{"compound": "CuInP2S6-type monolayer of CuScP2Se6", "system": "paraelectric reference structure, own optimized lattice constants", "method": "DFT-LDA", "remark": "not checked against measurements; it has no polar well", "energy difference from the polar phase [meV per 10-atom cell]": 0.0}